- WC (P-6m2), WC-type structure, in biaxial tension in (0001), equal strains in the plane, free along its normal: r2SCAN distance between the W-C neighbours that the load stretches most (at 10% biaxial strain) 2.306 Å, distance between the W-C neighbours that the load stretches most (at 12% biaxial strain) 2.329 Å, distance between the W-C neighbours that the load stretches most (at 14% biaxial strain) 2.353 Å
- aqueous oxidation of the Ge-Ge bond of GeH3-GeH3 (a cluster model of germanium) by H2SO5, one-step oxidation mechanism, with 3 additional explicit waters, etchant as a preformed complex at 1 M: r²SCAN-D4/SMD//B3LYP-D4 (remark: this method missed its lab check; the change with temperature is unreliable; B3LYP-D4 and ωB97M-V disagree, so the saddle may be misplaced; ωB97M-V's barriers for Ge and SiGe are far above those from measured etch rates) log10 of the Eyring rate per bond in s⁻¹ (80 °C, 1 mol/L of preassociated etchant) -1.7, log10 of the Eyring rate per bond in s⁻¹ (130 °C, 1 mol/L of preassociated etchant) -0.8